Computed values

crystal  case  functional  remark  solution energy at the most stable site (relative to the free gas, negative if bound, median of 5 cells) [eV]
GeSe (amorphous)  one Ar atom  PBE0-D3(BJ) on r²SCAN+rVV10 geometries  not checked against measurements; a learned potential made the glass  0.19